Simulation summary

1. BuOH adsorbed on Mo(110), with half a layer of O in threefold hollows (2×1), not dissociated, surface concentration 0.89E14 cm-2: r2SCAN+rVV10 (remark: not checked against measurements) adsorption energy (negative if bound) -1.26 eV
2. HfCp(NMe2)3 adsorbed on bare Ta(110), not dissociated, surface concentration 0.81E14 cm-2: r2SCAN+rVV10 (remark: this method missed its lab check) adsorption energy (negative if bound) -3.20 eV
3. (bis(trimethylsilyl)amido)diethylindium adsorbed on hydroxylated α-Al2O3(0001), with 15.3 bridging OH per nm², not dissociated, surface concentration 0.73E14 cm-2: rev-vdW-DF2//r2SCAN+rVV10 (remark: not checked against measurements) adsorption energy (negative if bound) -1.29 eV
4. F(ads) as an atomic adsorbate on Si-terminated TaSi₂(101̄2): rev-vdW-DF2 (remark: this method missed its lab check) adsorption energy (negative if bound) -5.09 eV, formation energy (against HF(g) and H2(g)) -1.20 eV
5. HfCp2Me2 adsorbed on bare Cu2O(111), not dissociated, surface concentration 0.81E14 cm-2: r2SCAN+rVV10 (remark: not checked against measurements; the surface is metastable, as it has a lower form; at best metastable, as a reacted form is lower in r2SCAN+rVV10) adsorption energy (negative if bound) -1.75 eV
6. N2O adsorbed on Pt(111): r2SCAN+rVV10//rev-vdW-DF2 (remark: the same calculation in rev-vdW-DF2 missed its lab check) adsorption energy (negative if bound) -0.32 eV, formation energy (against NH3(g), H2O(g) and H2(g)) 4.56 eV
7. SiCl₄(ads) on bare monoclinic-phase ZrO₂(001), not dissociated, surface concentration 0.93E14 cm-2: ωB97M-V//r2SCAN+rVV10 (remark: not checked against measurements; the surface is metastable, as it has a lower form; at best metastable, as a reacted form is lower in r2SCAN+rVV10) adsorption energy (negative if bound) -1.90 eV
8. Ru(C6H6)(tmm) adsorbed on Ru(0001) precovered with 12.6 O per nm², 1.59 nm² cell, tmm: trimethylenemethane: optB88-vdW//rev-vdW-DF2 (remark: the same calculation in rev-vdW-DF2 missed its lab check on clean surfaces; includes a transfer of charge that depends on the cell, and is probably overstated) adsorption energy (negative if bound) -1.25 eV